DFT results

[DFT (PBE)] Ti2AlGaO6 (space group R3) (remark: doubtful: it includes the strain energy of another functional's geometry): energy of mixing from TiAlO3 and TiGaO3 in the R3c structure = 4.220 meV/atom